A surface Al atom (bonded to 4 O and F, and to F of the adsorbate; 1.7 Å below the adsorbate-free surface's top heavy atom) beside intact adsorbed XeF2 on F/a-Al2O3 at 7.2 F atoms nm⁻² (at a coverage of 0.90/nm²) was studied in r2SCAN on r2SCAN+rVV10 geometries (remark: one small patch, and a learned potential made the glass; the surface is metastable, as it has a lower form; at best metastable, as a reacted form is lower), where its initial-state Bader charge of Al (no core hole) equals 2.53 e and its final-state partial charge on Al from Bader analysis, including the charge of the core hole equals 3.00 e.